Computed values

compound & symmetry & case & functional & remark & result \\
\hline
Rh$_{3}$Sr$_{2}$Ge & R$\bar{3}$m & (0001) surface plane & RPA, on RPBE's structures & - & adsorption energy of CO in the random phase approximation -2.70 eV \\
L12 Ir$_{3}$Pa & - & (111) surface plane & RPA, on RPBE's structures & - & adsorption energy of CO in the random phase approximation -1.69 eV \\
Ni$_{5}$ZrB$_{2}$ & Immm & (103) surface plane & RPA, on RPBE's structures & - & adsorption energy of CO in the random phase approximation -1.50 eV \\
Heusler AlNbNi$_{2}$ & - & (110) surface plane & RPA, on RPBE's structures & - & adsorption energy of CO in the random phase approximation -1.92 eV \\
MgZn2-type Ag$_{2}$K & - & (0001) surface plane & RPA, on RPBE's structures & relaxed again to a volume 13% larger than its try's & adsorption energy of CO in the random phase approximation -0.04 eV \\
TaRuSb & F-43m & (110) surface, sites: 2 & the study of adsorption in the RPA (on RPBE's orbitals and r²SCAN+rVV10's structures) & - & adsorption energy of CO in the random phase approximation -1.94 eV; RPA site-preference energy of CO (top minus best other site) -0.20 eV \\
InPt$_{2}$Sb & P$\bar{6}$m2 & (10$\bar{1}$0) surface plane & RPA, on RPBE's structures & - & adsorption energy of CO in the random phase approximation -0.59 eV \\
ZnRh$_{2}$Ge & Fm$\bar{3}$m & (110) surface plane & RPA, on RPBE's structures & - & adsorption energy of CO in the random phase approximation -1.33 eV \\
GaZr6N4 & Cmcm & (001) surface & RPA, on RPBE's structures & - & adsorption energy of CO in the random phase approximation -2.62 eV \\
ZnPdCa$_{2}$ & R3m & (0001) surface plane & RPA, on RPBE's structures & - & adsorption energy of CO in the random phase approximation -0.44 eV \\
PdLi$_{2}$Br$_{4}$ & C2/m & (20$\bar{1}$) surface plane, sites: 2 & the study of adsorption in the RPA (on RPBE's orbitals and r²SCAN+rVV10's structures) & - & adsorption energy of CO in the random phase approximation 0.05 eV \\
TiNi2Rh & P4/mmm & (111) surface & RPA, on RPBE's structures & - & adsorption energy of CO in the random phase approximation -1.68 eV \\